Simulation summary

Formula; Case; Functional; Remark; Shortest bond length Ir-Ir [Å]; Longest bond length Ir-Ir [Å]; Bond length Ir-Cl (to the adsorbate) [Å]
Ir(111), with a quarter layer of O in fcc hollows (2×2); "surface Ir atom (bonded to 9 Ir, and to Cl of the adsorbate; 1.2 Å below the adsorbate-free surface's top heavy atom) beside intact adsorbed SiMeCl3, coverage 0.98 per nm²"; r2SCAN+rVV10; at best metastable, as a reacted form is lower; 2.71; 2.73; 2.62